DFT results

La3SbP (space group Pnma) / r2SCAN+rVV10 / mean atomic volume: 30.6 Å^3/atom
tetragonal Sc5ZrCo4 (space group P4/mmm, No. 123) / DFT-r2SCAN / density of states at the Fermi energy: 0.49 per eV per atom